Calculated properties

Compound, Symmetry, Case, Theory, Remark, Result, measured
Ga5PAs2Sb2, #44, -, PET-MAD-S 1.6 (machine-learned potential), -, formation energy -0.34 eV per atom, -
Mg2CdHg3S6, Cm, -, GGA-PBEsol, -, bulk modulus 59 GPa, -
TaCu2LaBa2O8, #123, "point defect V_Cu (q = 0), 28-atom simulation cell", GGA-PBE, -, density of states within about 0.4 eV of the Fermi level 0.261 states/eV per atom, -
zinc blende TiC (1 1 0), -, 10.0 Å thin film, SevenNet-l3i5 (machine-learned potential), -, surface energy 1.75 J/m², TiC (Fm-3m): mean surface energy 1.19 J/m² (polycrystal)
moncheite (PtTe2), -, "(10-10) slab, 14.0 Å thin film", GGA-PBE, -, density of states within about 0.2 eV of the Fermi level 0.377 states/eV per atom, -
Mo3CrN4, P-6m2, "Cu substituting for Cr, 1 in 4", r2SCAN meta-GGA, -, substitution energy 2.19 eV, -
cubic perovskite TaKO3, -, "point defect V_Ta (q = 0), 40-atom simulation cell", GGA-PBEsol, -, net spin moment of the cell 4.984 μB; largest spin moment on one atom 0.507 μB, -
In2AlN3, Imm2, "(010) surface, 15.2 Å film", revTPSS, doubtful: it includes the strain energy of another functional's geometry, surface energy 1.61 J/m², -
antifluorite Rb2S (1 1 1), -, 9.0 Å thin film, PET-OMat-S (machine-learned potential), -, surface energy 0.15 J/m², -
SnOS (0 0 1), #198, 8.6 Å thin film, DFT-LDA, -, surface energy 0.81 J/m², -
Ga7AlN8, #156, -, GGA-PBE, -, density 5.601 g/cm³; mean distance to the nearest neighbour 1.946 Å; lattice constant a 6.414 Å; lattice constant c 5.219 Å; mean distance from Ga to its 4 nearest neighbours 1.969 Å; mean distance from Al to its 4 nearest neighbours 1.912 Å, -
NbWS4, P1, -, revPBE, doubtful, density of states within about 0.4 eV of the Fermi level 0.420 states/eV per atom, -
PtTaSe4, #164, "point defect Se_Pt (q = 0), 24-atom cell, chemical potentials of the pure elements", rev-vdW-DF2, -, formation energy 1.41 eV, -
Al2PSb, #8, -, HSE06@PBE, -, computed band gap 0.99 eV, -
InSbSeTe2, #160, -, PET-OMat-S+D3(BJ) (machine-learned potential), -, elastic constant C44 6.26 GPa, -
Bi3AlGa2, #119, -, GGA-PBE, doubtful: it includes the strain energy of another functional's geometry, formation energy 0.04 eV per atom, -